DFT results

Rb2PdF3Cl (space group Amm2), +2.25% shear strain between [001] and [010]; DFT (PBEsol); energy relative to the unstrained cell 0.452 meV/atom; shear stress 0.289 GPa
InGa2AlSb4 (space group P-42m), +2% biaxial strain in the (001) plane; SevenNet-l3i5 (machine-learned potential); energy relative to the unstrained cell 3.725 meV/atom; mean in-plane stress, positive in tension 0.944 GPa
SnSiGe₂ (space group R3m), (0001)-plane biaxial strain: +1.5%; SevenNet-l3i5 (machine-learned potential); energy relative to the unstrained cell 3.795 meV/atom; mean in-plane stress, positive in tension 1.570 GPa
AgTlTe (space group Pnma), (001)-plane biaxial strain: +0.8%; r2SCAN meta-GGA; energy relative to the unstrained cell 0.330 meV/atom; mean in-plane stress, positive in tension 0.226 GPa
TaRh₂B₄ (space group Immm), uniaxial strain ε = +1.5% along [001]; SevenNet-0 (machine-learned potential) (remark: doubtful: it relaxed to a cell whose proportions differ from the given one's by over 8%); energy relative to the unstrained cell 1.100 meV/atom; uniaxial stress, positive in tension 2.386 GPa
Sn₃SeS₅ (space group R3), uniaxial [112̄0] strain of -2.25%, laterally clamped; rVV10; energy relative to the unstrained cell 4.413 meV/atom; uniaxial stress, positive in tension -2.659 GPa
niobium diphosphide (NbP₂) (space group C2/m), (001)-plane biaxial strain: -0.5%; HSE06 hybrid DFT; energy relative to the unstrained cell 0.952 meV/atom; mean in-plane stress, positive in tension -1.691 GPa
cadmium diphosphide (CdP₂) (space group Pna2₁), (001)-plane biaxial strain: -2.4%; PET-OMat-S (machine-learned potential); energy relative to the unstrained cell 8.261 meV/atom; mean in-plane stress, positive in tension -2.360 GPa